First-principles data

Compound	Symmetry	Case	Functional	Remark	Result
CuKAs	P6_3/mmc	-	LDA	doubtful	near-Fermi-level density of states (DOS, window half-width ≈ 0.2 eV) 0.722 states/eV per atom
Ta3Si5	P4/mmm	at 15 GPa	PBE	-	near-Fermi-level density of states (DOS, window half-width ≈ 0.2 eV) 0.738 states/eV per atom
Nb3HfSi4	Pm	[100] axis strained uniaxially by +2.4%	PBE	-	near-Fermi-level density of states (DOS, window half-width ≈ 0.2 eV) 0.528 states/eV per atom; E_strain 7.030 meV atom⁻¹; uniaxial stress (tension positive) 5.817 GPa
HfGeSi	Fdd2	-	r2SCAN+rVV10	-	near-Fermi-level density of states (DOS, window half-width ≈ 0.2 eV) 0.306 states/eV per atom